Computed values

crystal & case & theory & remark & mean bond length ⟨r⟩ of the stretching bonds [angstrom] \\
\hline
hydroxylated α-cristobalite SiO2(101) (single silanols, 4.9 OH/nm²) & band of the O-H stretch of weakly hydrogen-bonded OH bonded to Si (the 3rd highest in wavenumber of 3 such; one mode per cell) at the reacting site after the step Hf-O-H* + TiCl4 → Hf-O-TiCl3* + HCl (earlier: HfCl4 binds at O-H and loses Cl as HCl, then H2O replaces the grafted group's Cl with OH, releasing HCl (three times)), 1.6 nm² cell & DFT (PBEsol) & the product may have lower forms & 0.990 \\